{"compound": "clean (010) surface of β-Ga2O3", "system": "O atom (in C4H10AlO; bonded to C and Al, and to Ga of the surface) of reacted AlMe2(OiPr) (split into C4H10AlO (on Ga and O) and CH3 (on Ga)), coverage 0.73 per nm²", "method": "r2SCAN on r2SCAN+rVV10 geometries", "remark": "the surface is metastable, as it has a lower form; other products may be lower", "Bader charge on O in the ground state [e]": -1.30, "final-state Bader charge of O, including the core-hole charge [e]": -0.77, "gain in QTAIM electron population of the adsorbate due to the core hole (exaggerates the charge transfer)": 0.24}
{"compound": "amorphous Al2O3/amorphous In3GaZn2O8 heterostructure", "system": "In atom (bonded to 5 O at 2.04 to 2.48 Å; 4.1 Å from the defect's centre; 1.1 Å into the amorphous In3GaZn2O8 from the interface) at an O vacancy with added H (charge +3; 1.2 Å into the amorphous In3GaZn2O8 from the interface) in a stack", "method": "HSE06 ΔSCF", "remark": "atoms' shifts narrowly missed their lab check; one small model of the interface; includes a wider rearrangement of the stack; atoms move off their sites; the passivant doesn't stay bonded at the defect", "E_B − ⟨E_B⟩ for In 3d (average taken inside the amorphous In3GaZn2O8 without the defect) [eV]": 1.27}
{"compound": "orthorhombic MgZnO2", "space_group": "Pmc21", "system": "Be replacing Zn (Be_Zn), an ordered alloy", "method": "DD-RSH-CAM", "photoluminescence linewidth at 300 K for recombination of a conduction-band electron with the defect in charge state +1 [eV]": 0.76}
{"compound": "cubic GaSb (gallium(III) antimonide)", "space_group": "F-43m", "system": "missing gallium atom at the antimony-terminated core of the 30° Shockley partial, Burgers vector 1/6⟨112⟩, line along ⟨110⟩, glide plane (111), core structure: glide set, with its core atoms paired along the line, one defect per 17.3 Å of line", "method": "HSE06 on r2SCAN geometries", "remark": "not checked against measurements; an electronic state is unsure", "thermodynamically stable defect charge state at the core, midgap Fermi level [e]": -2, "stable q (bulk site, E_F − E_V = E_g/2) [e]": -3, "charge transition level ε(0/-1) in the bulk, relative to the VBM [eV]": 0.11, "charge transition level ε(-1/-2) in the bulk, relative to the VBM [eV]": 0.21, "charge transition level ε(-2/-3) in the bulk, relative to the VBM [eV]": 0.38}